formula  symmetry  case  method  remark  result
Ge_2Si≡Ge• defect near the interface of SiO2 on unstrained Si0.25Ge0.75(001)  -  0.5 Å into the Si0.25Ge0.75 from interface 2, total charge 0, reaction: Ge• + H2 → Ge-H + H  r²SCAN + transition-state theory with a kT/h prefactor  one path at one site in one model; the released atom ends up bonded, not free; more than one step, with one saddle converged; the same calculation in HSE06 missed its lab check  log10 of the zero-point-corrected forward rate per second (at 125 °C) -4.3; log10 of the zero-point-corrected forward rate per second (at 400 °C) 3.0
an adatom of Ni on free-standing monolayer 2H-WSe2  -  -  hybrid DFT (HSE06)  a further charge may be stable  highest stable charge 1 e; lowest stable charge 0.00 e
Si2(ads) → 2 Si(ads) on Ru(10-15)  -  -  harmonic transition-state theory on rev-vdW-DF2  this method missed its lab check on barriers; an adsorbate's atoms are at most weakly bonded to each other  log10 of the forward rate constant in s⁻¹ (200 °C) 5.2; log10 of the forward rate constant in s⁻¹ (300 °C) 6.5; log10 of the forward rate constant in s⁻¹ (400 °C) 7.5
bcc Mo(100) with one adsorbed Ti atom per cell  -  159 Å² surface cell  PBEsol + Boltzmann transport  the same calculation in r2SCAN missed its lab check; the bare face reconstructs in this cell  diffuseness 1 - p of electron scattering (share of drift momentum lost, 0 if specular) 0.696; added resistivity times thickness per surface of a thick film 8.53 μΩ cm nm; diffuse-scattering cross-section per defect 11.6 Å²; rise in resistivity times thickness over the clean surface's, scaled to one defect per nm² 1.43 μΩ cm nm
clean W(110) vs. a-Si3N4 bearing 4.3 NH2/nm² and 4.3 NH/nm²  -  initial uptake of HfCl4 after the inhibitor p-toluidine (100 Pa; a full layer wherever it stays), 10 Pa precursor partial pressure  transition-state theory on rev-vdW-DF2//r²SCAN+rVV10 (no better than guessing on published processes)  this method missed its lab check on sticking probabilities; first steps on ideal surfaces, not a film's selectivity; one patch of a glass that a learned potential made; the limits are for a further step that takes 1 s or no time; the slab has a lower form; this approach missed its lab check on selectivity; uptake on Si3N4 may be too high  lower limit of log10 of the uptake rate on W(110) over that on Si3N4 (150 °C) -12.0; lower limit of log10 of the uptake rate on W(110) over that on Si3N4 (250 °C) -11.1; lower limit of log10 of the uptake rate on W(110) over that on Si3N4 (350 °C) -10.1; upper limit of log10 of the uptake rate on W(110) over that on Si3N4 (150 °C) -5.4; upper limit of log10 of the uptake rate on W(110) over that on Si3N4 (250 °C) -5.4; upper limit of log10 of the uptake rate on W(110) over that on Si3N4 (350 °C) -5.3
insertion BBr3(g) + SiCl2(g) → BBr2SiBrCl2(g)  -  -  ωB97X-D3(BJ)  -  activation entropy at 298 K and 1 bar (from separated reactants, singlet path) -153.9 J/(mol K); zero-point contribution to the activation enthalpy (from separated reactants, singlet path) 0.8 kJ/mol
step in which adsorbed HCOOH and adsorbed F react to give adsorbed HCOO and adsorbed HF on Rh(111)  -  -  harmonic transition-state theory on RPBE//rev-vdW-DF2  a lower minimum than the products' lies just after the saddle  log10 of the backward rate constant in s⁻¹ (300 °C, per site at unit coverages) 6.9
[VF6]⁻ anion in water  -  geometry: octahedral, multiplicity: 1  B3LYP-D4/C-PCM with no outer waters  -  highest harmonic wavenumber 656 cm-1
SiO2/Si(110)  -  Si atom (bonded to 3 O at 1.62 to 1.64 Å and 1 Si at 2.43 Å; 1.8 Å from the defect's centre; 0.6 Å into the Si from the interface) at a Si vacancy (charge +1; spin moment 1 μB; 1.0 Å into the Si from the interface) in a stack  hybrid DFT (HSE06)  one small model of the interface; atoms move off their sites  intrinsic-atomic-orbital (IAO) charge of Si (ground state) 1.46 e
amorphous In-Ga-Zn oxide (In:Ga:Zn = 5:1:6)  -  Zn atom (bonded to 4 O; 3.44 Å from the defect) at interstitial H (charge -1; as H on metal; nearest metals Zn at 1.7 Å, In at 2.0 Å, In at 2.8 Å, In at 3.0 Å and Zn at 3.1 Å)  DFT (r2SCAN)  such values missed their lab check; a learned potential made the glass; usually not the lowest form at this charge  quadrupole coupling C_Q of ⁶⁷Zn 17.1 MHz; field-gradient asymmetry η 0.48
a-InGaZnO (In:Ga:Zn = 10:1:1)  -  Ga atom (bonded to 5 O at 1.89 to 1.99 Å), sample 2, generated by quenching, no defect introduced  LAK on r²SCAN geometries  such values missed their lab check; a learned potential made the glass  quadrupole coupling C_Q of ⁷¹Ga 7.2 MHz
CH2CHCHCH(ads) → CHCHCHCH(ads) + H(ads) on Si-terminated tetragonal MoSi2(112)  -  -  harmonic transition-state theory on RPBE//rev-vdW-DF2  the surface itself rearranges  log10 of the forward rate constant in s⁻¹ (200 °C) -3.2; log10 of the forward rate constant in s⁻¹ (300 °C) -0.4; log10 of the forward rate constant in s⁻¹ (400 °C) 1.6; log10 of the backward rate constant in s⁻¹ (300 °C, per site at unit coverages) 2.0
Al cluster of 4 atoms on the Si(111) surface, each top Si site bearing a single CH3  -  no chemical reaction with the support  DFT (PBEsol)  the same calculation in r2SCAN+rVV10 missed its lab check  energy of the heaped or upright form less the flat-lying form -0.13 eV
electron-attachment-induced CH2F loss from gas-phase CHF2CF2CH2F giving CHF2CF2⁻  -  parent molecule: 1,1,2,2,3-pentafluoropropane  CCSD(T)//ωB97X-D3(BJ)  not checked against measurements  thermochemical threshold energy at 0 K 2.44 eV
unmodified tungsten (110)  -  ordered monolayer of the thiol C2H6S (R-SH → RS* + ½ H2, R = ethyl), areal density 4.04 nm⁻², 2-molecule supercell  optB88-vdW on rev-vdW-DF2 geometries  not checked against measurements; noisy by about 0.05 eV  work function of the uncoated surface 5.07 eV
α-cristobalite SiO2(101) with 4.9 Q³ silanols/nm²  -  N atom (in C9H27N3Sn; bonded to 2 C and Sn) of reacted Sn(iPr)(NMe2)3 (turned into C9H27N3Sn (with H2 from the slab, on O)), adsorbed at an areal density of 0.61/nm²  r²SCAN+rVV10  other products may be lower  shortest bond length N-C 1.44 Å; longest bond length N-C 1.45 Å; bond length N-Sn 2.08 Å; height above the adsorbate-free surface's top heavy atom 4.0 Å
clean α-Al2O3(0001) slab  -  surface Al atom (bonded to 3 O, and to C of the adsorbate; 0.4 Å above the adsorbate-free surface's top heavy atom; one of 2 alike) beside intact adsorbed AlMe2Cl, adsorbed at an areal density of 0.73/nm²  PBEsol ΔSCF on r²SCAN+rVV10 geometries  its lab check passed, but had no case like this; its calibration, in a metal, may not carry over  core-level Al 2p3/2 binding energy (from the vacuum level of the adsorbate-free surface, calibrated to one measured line) 78.79 eV
polar Pca2₁ ZrO2 containing Yb on 18.8% of cation sites together with compensating O-site vacancies on 4.69% of O sites  -  fully relaxed Zr26Yb6O61 supercell, one special quasi-random structure  DFT (PBEsol)  not checked against measurements; the polar phase is strongly distorted  lattice constant a 5.218 Å; lattice constant b 5.112 Å; lattice constant c 5.127 Å
dissociative (e,2e) reaction of gas-phase AsH2(CF3) leading to neutral AsH(CF3) and the H⁺ ion  -  -  r²SCAN-D4//ωB97X-D3(BJ)  not checked against measurements  thermochemical threshold energy at 0 K 16.67 eV
β-Si3N4(0001) (6.0 NH2/nm², 6.0 NH/nm²)  -  F atom (bonded to C; 1.7 Å above the adsorbate-free surface's top heavy atom; one of 3 alike) of intact adsorbed hexafluoroacetylacetone (enol), adsorbed at an areal density of 0.67/nm²  HSE06 ΔSCF on r²SCAN+rVV10 geometries  not checked against measurements; at best metastable, as a reacted form is lower  core-level F 1s binding-energy shift (relative to F bonded to C in gaseous Hhfac, 1.34 Å from its heavy neighbour) -2.73 eV
gold  No. 225  interstitial B diffusion, path: the lowest for long-range travel  DFT (PBEsol)  -  migration barrier 0.76 eV
amorphous InGaZnO4 (cooled at 270 K/ps)  -  O atom (neighbours Ga at 1.93 Å (which has 5 O), Zn at 2.04 Å (4 O), In at 2.19 Å (6 O), In at 2.22 Å (6 O)), defect-free, quenched sample 4, 1 eV broadening, energy scale calibrated to ZnO's measured peak  r²SCAN with a full core hole  such values missed their lab check; a learned potential made the glass  onset of the O K-edge absorption (where the cross-section reaches 0.25 Mb) 532.22 eV; centroid of the O K-edge absorption (over 528 to 548 eV) 538.42 eV; peak energy of the O K-edge absorption (1st of 2 peaks) 533.9 eV; peak energy of the O K-edge absorption (2nd of 2 peaks) 539.4 eV
P21/c HfO2 with N substituting on 3.12% of anion sites, charge-balanced by O vacancies at 1.56% site concentration  -  unstrained Hf32O61N2 supercell  hybrid DFT (HSE06)  not checked against measurements  mean optical permittivity 4.33
4H-silicon carbide  No. 186  vanadium substitutional on Si, 4H structure, k site of the Si sublattice, defect charge +1, 1e20 defects per cm³, BTE-RTA at 300 K, phonon-carrier scattering excluded  HSE06 (partly with r²SCAN force constants) + T-matrix and Boltzmann transport  the same calculation in r2SCAN missed its lab check on dopants that give free carriers; the defect's scattering is probably a little low; from a small supercell, whose images affect the defect strongly  phonon frequency (below which 50% of the heat is carried) 3.5 THz; phonon mean free path (below which 50% of the heat is carried) 1200 nm